B1 Ba1 Se4 Y1 in P2₁/m, selenium-site chlorine (Cl_Se) (site 1 of 3), sublattice concentration 1/16 | HSE | lattice constant a 6.554 Å | lattice constant b 6.681 Å | lattice constant c 8.611 Å | mean distance from the doped site to its nearest neighbour 2.744 Å | change in volume per atom 0.605 %
Ta4TiVO12 in Cm | MACE-MPA-0 (machine-learned potential) | transverse speed of sound in a polycrystal 2.962 km/s | elastic Debye temperature 433.9 K
F1 Li1 O4 P1 V1 in P1̄ | GGA-PBEsol | computed widest gap near the Fermi level 2.170 eV | computed gap between filled and empty levels 0.000 eV
C2 Cu1 N3 in Cmcm, copper-site iridium (Ir_Cu), sublattice concentration 1/6 | r2SCAN+D3(BJ)-ATM | substitution energy 2.86 eV
Hf1 N2 Sc1 in P6₃/mmc, nitrogen-site oxygen (O_N), sublattice concentration 1/16 | r2SCAN+D3(BJ) | density of states within about 0.4 eV of the Fermi level 0.278 states/eV per atom
(110)-oriented Ba1 In1 Mg1 Sr1 surface in F4̄3m, slab thickness = 5.8 Å | HSE | work function 2.55 eV
Pd2 Ti1 in I4/mmm | LDA | density of states within about 0.4 eV of the Fermi level 0.671 states/eV per atom
ordered Al₀.₂In₀.₈P₀.₄Sb₀.₆ in Cm | PET-OMat-S (machine-learned potential) | formation energy -0.15 eV per atom
InMnI3 in C2/m, (110) surface, 8.5 Å film | GGA-PBEsol (remark: not the ground state) | electron affinity 4.48 eV
Co3 Cu1 Ta1 Ti1 in R3m, titanium-site tungsten (W_Ti), sublattice concentration 1/4 | r²SCAN | density of states within about 0.4 eV of the Fermi level 1.203 states/eV per atom
(010)-oriented Mo2 Pt1 Ti3 surface in Cmmm, slab thickness = 13.2 Å | GGA-PBEsol | work function 4.37 eV
BeHg3S4 in Amm2 | PET-OMat-S (machine-learned potential) | bulk modulus 54 GPa
HfCrP in Pnma, (001) surface, 11.2 Å film | PBEsol+DMFT | largest lasting moment of a d shell in the paramagnet 0.821 μB | largest instantaneous moment of a d shell 2.099 μB | mass enhancement of the quasiparticles 1.506
Ba1 S3 Sr2 in P3̄m1, neutral missing barium atom (v_Ba), 24-site supercell, all Δμ = 0 relative to the elemental phases | r²SCAN | formation energy 7.96 eV
Ag1 Ga1 Se3 Zn1 in Cm, neutral gallium-on-silver antisite defect (Ga_Ag), periodic cell with 36 atoms | r²SCAN | mean outward shift of the defect site's first shell of neighbours 0.002 Å | largest shift of a host atom 0.333 Å
ordered MoS₀.₂₅Se₁.₅Te₀.₂₅ in P3m1, neutral tellurium self-interstitial (Teᵢ), periodic cell with 48 atoms | sX-LDA (remark: doubtful: the cells may differ in a second way, such as a distortion that only some of them made, so their differences needn't come from the stated change) | computed gap between filled and empty levels 0.074 eV
rock-salt ZnO, zinc-site calcium (Ca_Zn), 12.5% Ca doping | HSE | computed widest gap near the Fermi level 2.677 eV | computed gap between filled and empty levels 2.677 eV; vs expt.: undoped ZnO (phase not stated): band gap 3.2 eV (probably optical gap)
(010)-oriented Al4 Cu1 Ni2 surface in Amm2, slab thickness = 5.5 Å | GGA-PBEsol (remark: doubtful: the cells may differ in a second way, such as a distortion that only some of them made, so their differences needn't come from the stated change) | work function 4.28 eV
Al1 Cu1 Se2 in R3m, aluminum-site cadmium (Cd_Al), sublattice concentration 1/7 | r²SCAN | lattice constant a 3.974 Å | lattice constant c 19.45 Å | mean distance from the doped site to its 4 nearest neighbours 2.673 Å | change in volume per atom 1.573 %
Ga1 W3 in Pm3̄n | LAK (remark: doubtful: it includes the strain energy of another functional's geometry) | formation energy 0.04 eV per atom
Ca2 Mg1 S3 in Immm | SevenNet-0 (machine-learned potential) | volume 21.6 Å³ per atom
(001)-oriented O4 Rh1 Ta1 surface in P2/c, slab thickness = 7.7 Å | HSE | ionization energy 6.77 eV
(101̄0)-oriented C2 Hf2 N1 Zr1 surface in P3̄m1, slab thickness = 11.3 Å | r2SCAN+SOC | density of states within about 0.2 eV of the Fermi level 0.306 states/eV per atom
ordered KInAs₀.₂₅P₀.₇₅ in P1 | r2SCAN+D3(BJ) | hole mass (harmonic mean over directions) 0.914 m_e | energy of mixing from KInP and KInAs in the C2/m structure 1.177 meV/atom